Calculated properties

Re4As6Se3 (space group R3m) by r2SCAN → density 9.40 g/cm³, energy above competing phases -17 meV/atom, cohesive energy 4.47 eV/atom, states at Fermi level 0.05 per eV per atom
NiTi2O5 (space group C2/c) by r2SCAN+U (remark: without scattering by spins) → lattice thermal conductivity along a at 300 K by the Boltzmann equation in r2SCAN+U 8.26 W/(m K), lattice thermal conductivity along b at 300 K by the Boltzmann equation in r2SCAN+U 8.35 W/(m K), lattice thermal conductivity along c at 300 K by the Boltzmann equation in r2SCAN+U 9.48 W/(m K), lattice thermal conductivity in its best direction at 300 K by the Boltzmann equation in r2SCAN+U 9.49 W/(m K), mean lattice thermal conductivity with one isotope of each element at 300 K by the Boltzmann equation in r2SCAN+U 8.71 W/(m K)